* magnesia, interstitial Na atom (Na_i), N_defect = 1e20 cm^-3, charge state +1, free-carrier scattering omitted: r2SCAN + T-matrix and Boltzmann transport (remark: this method missed its lab check on dopants that give free carriers; the defect's scattering is probably a little low; may not be converged in the phonon mesh) suppression of the phonon thermal conductivity at 300 K 36 %, increase in inverse thermal conductivity at 300 K 10 m K/kW
* baddeleyite-type hafnium dioxide, P on the O site (P_O), threefold-coordinated O site, charge state +1, P relaxed off-site into an interstitial–vacancy-like configuration, free-carrier scattering neglected, defect concentration 1×10²⁰ cm⁻³, directionally averaged: HSE06 (partly with r2SCAN force constants) + T-matrix and Boltzmann transport (remark: the same calculation in r2SCAN missed its lab check on dopants that give free carriers; the defect's scattering is probably a little low; the host's anharmonic force constants fit less well than usual) suppression of the phonon thermal conductivity at 300 K 22 %, increase in inverse thermal conductivity at 300 K 22 m K/kW
* aluminum antimonide, Mo on the Al site (Mo_Al), q = +1, S = 2/2, without phonon–carrier scattering, n_def = 1×10²⁰ cm⁻³: r2SCAN + T-matrix and Boltzmann transport (remark: this method missed its lab check on dopants that give free carriers; the defect's scattering is probably a little low; leaves out scattering by the defect's spin or reorientation) suppression of the phonon thermal conductivity at 300 K 55 %, increase in inverse thermal conductivity at 300 K 19 m K/kW
* wurtzite GaN (P63mc), interstitial Zn, neutral, 1e20 defects/cm³, averaged over directions: PBEsol (partly with r2SCAN force constants) + T-matrix and Boltzmann transport (remark: the same calculation in r2SCAN missed its lab check) suppression of the phonon thermal conductivity at 300 K 58 %, increase in inverse thermal conductivity at 300 K 6.1 m K/kW